DFT results

crystal, space group, functional, remark, bulk modulus [GPa], measured
Li₄PCl, #166, PBEsol, -, 24, -
CsCl-type SiRu, -, PBEsol, -, 277, -
bcc Ta, -, PBE, -, 195, bulk modulus = 200 GPa (bcc)
pyrite-type PdAs₂, -, r2SCAN, -, 124, -
CdHfMoO₆, #149, PET-MAD-S 1.6 (machine-learned potential), -, 126, -
HfZr₂SiO₈, #35, MACE-MPA-0 (machine-learned potential), -, 205, -
ReMoO₆, #123, PET-MAD-S 1.6 (machine-learned potential), -, 229, -
MgAg2, Fd-3m, rVV10, -, 70, -
ZnIn₂GeO₆, #187, PBE, -, 124, -
ZrSiC₂, #160, SevenNet-l3i5 (machine-learned potential), doubtful: the cell is unstable against strain in DFT, 151, -
YAlO3, R32, r2SCAN, -, 188, YAlO3 (Pnma): bulk modulus = 200.4 GPa
NaCl-type ZrS, -, PBE, -, 136, -